Computed values

r2SCAN+D3(BJ) predicts that WHfSe2Te2 [P-6m2] (-1% uniaxial strain along [11-20]) has a lattice constant c of 13.73 Å, a density of 8.690 g/cm³, a mean distance to the nearest neighbour of 2.701 Å, a shortest distance from Se to its first shell of neighbours of 2.581 Å, a longest distance from Se to its first shell of neighbours of 2.594 Å and a mean transverse strain of 0.282 %.

DFT-PBEsol gives Ga<sub>5</sub>InP<sub>4</sub>As<sub>2</sub> [Cm] a mean electron mass of 0.08 m_e.